r²SCAN+D3(BJ) run on 16H polytype of cadmium diiodide (P6₃mc, No. 186), 2D sheet, 2 layers finished: VBM depth below vacuum = 6.62 eV
DFT-PBEsol run on Hf₄ZrS₄Se₆, 2D sheet finished: VBM depth below vacuum = 5.67 eV
DFT (r2SCAN) run on alpha-quartz germanium oxide (P3₁21, No. 152), (101̄1)-oriented surface, 13.8 Å film finished: VBM depth below vacuum = 7.88 eV
DFT (r2SCAN) run on YTaN₂O (Pmc2₁, No. 26), (110)-oriented surface, 6.3 Å film finished: VBM depth below vacuum = 6.26 eV
hybrid DFT (HSE06) run on LuBiO4 (P2/c), (010) surface, 10.8 Å film (remark: doubtful: the cells may differ in a second way, such as a distortion that only some of them made, so their differences needn't come from the stated change) finished: VBM depth below vacuum = 8.30 eV
r²SCAN+rVV10 run on Ba₂CdBi₂ (Cmc2₁, No. 36), (100)-oriented surface, 10.0 Å film finished: VBM depth below vacuum = 3.64 eV
optPBE-vdW run on Ag₂AlBO₄ (I4̄, No. 82), (100)-oriented surface, 4.8 Å film finished: VBM depth below vacuum = 5.37 eV
PBEsol+D3(BJ) run on CaCu₂GeS₄ (I4̄2m, No. 121), (100)-oriented surface, 14.5 Å film finished: VBM depth below vacuum = 5.04 eV
HSE06+D3 run on Ca₂In₂S₅ (P3̄m1, No. 164), 2D sheet, 1 layer finished: VBM depth below vacuum = 6.24 eV
r²SCAN+D3(BJ)-ATM run on WMo3Se4Te4, neutral Te vacancy (site 2 of 4) in a sheet, 72-atom cell (remark: doubtful) finished: VBM depth below vacuum = 5.65 eV
WC run on AlB2N3, O substituting for N in a sheet, 16.7% O (remark: doubtful) finished: VBM depth below vacuum = 3.87 eV
TASK run on Cd₂HgSSe₂ (Cmc2₁, No. 36), (010)-oriented surface, 7.4 Å film finished: VBM depth below vacuum = 5.88 eV